Computed values

| formula | space group | case | theory | remark | result | experiment |
|---|---|---|---|---|---|---|
| TiMoCN | R3m | - | MACE-MPA-0 (machine-learned potential) | - | K_0 253 GPa | - |
| trigonal WMo3Se5Te3 | P3m1 | - | rVV10 | doubtful: the gap is so narrow that the bands may be inverted | directionally averaged hole effective mass (harmonic mean) 1.062 mₑ | - |
| h-BN | - | - | rSCAN | - | calculated electronic band gap 4.05 eV | band gap 5.95 eV (hexagonal, single crystal, direct, estimated from experiment) |
| orthorhombic TiVW2N2 | C2221 | biaxial ε_∥ = -3%, (001) plane | r²SCAN | - | longest center-to-vertex distance in the W coordination polyhedron 2.130 Å; perpendicular strain ε_⊥ along the (001) normal 2.176 % | - |